Compound; Space group; Case; Functional; Remark; Result
Ga6P2As3Sb; P-4m2; on the lattice of In6P2As3Sb; PET-OMAD-S+D3(BJ) (machine-learned potential); without LO-TO splitting; highest Γ-point phonon frequency 289 1/cm
triclinic AlB2GaIn2N6; P1; at 3 GPa; PBEsol; -; "softest optical mode frequency at q = 0 (negative if unstable) 116.5 1/cm; average ε∞ 5.902; isotropically averaged refractive index n(λ → ∞) 2.429"
HfZr2N3; P-6m2; on the lattice of HfNb2N3; HSE06; -; average DOS within approximately ±0.4 eV of the Fermi level 0.245 states/eV per atom
triclinic Ti-Ni-Al compound Ti2NiAl9; P-1; -; BEEF-vdW; -; E_form -0.25 eV per atom